Simulation summary

Ti3WO8 (Immm) was studied in DFT-HSE06, where its largest single-site spin moment (m_max) equals 1.073 μB.

CrBiCl6 (C2) (parallel spins) was studied in DFT (LDA), where its largest single-site spin moment (m_max) equals 2.733 μB.

Within DFT-PBEsol, NiBa3O4 (R-3c) (-1% [0001] uniaxial strain) is found to have a largest single-site spin moment (m_max) of 1.245 μB, an E_strained − E_unstrained of 0.579 meV atom⁻¹ and an axial stress under uniaxial loading (tensile positive) of -0.898 GPa.

K2NiF4-type NiRb2F4 (parallel spins) was studied in EV93, where its largest single-site spin moment (m_max) equals 1.738 μB.

CrKF6 (R-3) (parallel spins) was studied in DFT-PBEsol, where its largest single-site spin moment (m_max) equals 0.820 μB.

Within r2SCAN50, Na2PbMnP2O8 (P-3m1) is found to have a largest single-site spin moment (m_max) of 4.676 μB.

Within PBEsol+U, CrCsSO6 (P312) (parallel spins) is found to have a largest single-site spin moment (m_max) of 1.130 μB.

Within DFT-r2SCAN, V5MgO12 (C2) (+1% [100] uniaxial strain) is found to have a largest single-site spin moment (m_max) of 1.740 μB, an E_strained − E_unstrained of 0.347 meV atom⁻¹ and an axial stress under uniaxial loading (tensile positive) of 0.852 GPa.

Within DFT-r2SCAN, FeRb3O4 (I4/mmm) is found to have a largest single-site spin moment (m_max) of 3.061 μB.

Within DFT-PBEsol, CrAs2 (Pnnm) (remark: not the ground state) is found to have a largest single-site spin moment (m_max) of 1.937 μB.

Mn2PbF6 (P-31m) (antiferromagnetic order between adjacent (0001) planes) was studied in optB88-vdW, where its largest single-site spin moment (m_max) equals 4.606 μB and its energy difference ΔE with respect to the ferromagnetically initialised state equals -1.45 meV per Mn atom.

Within LDA+U, CrRbS2O8 (P-3) is found to have a largest single-site spin moment (m_max) of 2.800 μB.

Within v2-sregTM, MnNaCs2H6 (P-3m1) ((0001)-plane biaxial strain: -1.5%) is found to have a largest single-site spin moment (m_max) of 2.001 μB.

MnZnSnAgSe4 (C2) (parallel spins) was studied in DFT-HSE06, where its largest single-site spin moment (m_max) equals 4.225 μB.

Within DFT-HSE06, VO2 (Pbcn) is found to have a largest single-site spin moment (m_max) of 1.051 μB.

ReLi2Br6 (P-31m) was studied in MGGAC (remark: not the ground state), where its largest single-site spin moment (m_max) equals 2.441 μB.